{"formula": "ordered Ge₀.₂₅Si₀.₇₅O₂", "sg": "P2/m, No. 10", "case": "neutral Si on the Ge site (Si(Ge)), 48 atoms per supercell, pure elements as reference", "xc": "AM05", "remark": "doubtful: it includes the strain energy of another functional's geometry", "E_f [eV]": -3.3}
{"formula": "TaMoS₄", "sg": "P6̄m2, No. 187", "case": "neutral Mo-site vacancy (V(Mo)), 24 atoms per supercell, pure elements as reference", "xc": "optB86b-vdW", "remark": "doubtful: it includes the strain energy of another functional's geometry", "E_f [eV]": 6.7}
{"formula": "KCu4S3", "sg": "P4/mmm", "case": "neutral K vacancy, 32-atom cell, from the pure elements", "xc": "WC", "remark": "doubtful: it includes the strain energy of another functional's geometry", "E_f [eV]": 2.9}
{"formula": "HfZr3O8", "sg": "P1", "case": "neutral Zr vacancy (site 3 of 3), 36-atom cell, from the pure elements", "xc": "PET-OMat-S (machine-learned potential)", "E_f [eV]": 16.2}
{"formula": "ordered Hf₀.₅Ti₀.₅S₂", "sg": "Pc, No. 7", "case": "neutral S-site vacancy (V(S)) (site 4 of 4), 24 atoms per supercell, pure elements as reference", "xc": "MACE-MPA-0+D3(BJ) (machine-learned potential)", "E_f [eV]": 2.2}
{"formula": "rutile stannic oxide", "case": "neutral interstitial H atom (Hᵢ), 24-atom supercell, O-rich conditions", "xc": "MACE-MPA-0+D3(BJ) (machine-learned potential)", "E_f [eV]": 0.0}
{"formula": "TaSiC₂", "sg": "P3m1, No. 156", "case": "neutral C-site vacancy (V(C)) (site 6 of 6), 36 atoms per supercell, pure elements as reference", "xc": "AM05", "remark": "doubtful: it includes the strain energy of another functional's geometry", "E_f [eV]": 1.4}
{"formula": "CdScInO₄", "sg": "R3m, No. 160", "case": "neutral Cd-site vacancy (V(Cd)), 28 atoms per supercell, pure elements as reference", "xc": "PBE", "E_f [eV]": 5.1}
{"formula": "ScSbSeTe₂", "case": "neutral Te on the Sb site (Te(Sb)) in a sheet, 35 atoms per supercell, pure elements as reference", "xc": "PBEsol", "E_f [eV]": 1.3}
{"formula": "MgCd₅S₃Se₃", "sg": "P3m1, No. 156", "case": "neutral interstitial O atom (Oᵢ), 36 atoms per supercell, pure elements as reference", "xc": "WC", "remark": "doubtful: it includes the strain energy of another functional's geometry", "E_f [eV]": -0.1}
{"formula": "AgTaO₃ (silver tantalate)", "sg": "R3̄c, No. 167", "case": "neutral Ag-site vacancy (V(Ag)), 40 atoms per supercell, pure elements as reference", "xc": "PBEsol", "E_f [eV]": 0.4}
{"formula": "PbCdTe₂", "sg": "P1, No. 1", "case": "neutral Cd-site vacancy (V(Cd)) (site 3 of 3), 24 atoms per supercell, pure elements as reference", "xc": "PBE", "remark": "doubtful: it includes the strain energy of another functional's geometry", "E_f [eV]": 1.3}
{"formula": "Heusler MnFe₂Al", "sg": "Fm3̄m, No. 225", "case": "neutral Fe on the Mn site (Fe(Mn)), 32 atoms per supercell, pure elements as reference", "xc": "MACE-MPA-0 (machine-learned potential)", "E_f [eV]": 0.2}
{"formula": "β-NaS", "sg": "P63/mmc", "case": "neutral S vacancy, 32-atom cell, Na-rich", "xc": "PBE", "remark": "doubtful: it includes the strain energy of another functional's geometry", "E_f [eV]": -1.0}
{"formula": "ordered Ga₀.₂₅Al₀.₇₅N", "sg": "Pmc2₁, No. 26", "case": "neutral interstitial H atom (Hᵢ), 32 atoms per supercell, pure elements as reference", "xc": "PET-OMat-S (machine-learned potential)", "E_f [eV]": 2.2}
{"formula": "SnSi7", "sg": "P-43m", "case": "neutral Si vacancy (next to 4 Si), 32-atom cell, Sn-rich", "xc": "AM05", "remark": "doubtful: it includes the strain energy of another functional's geometry", "E_f [eV]": 2.6}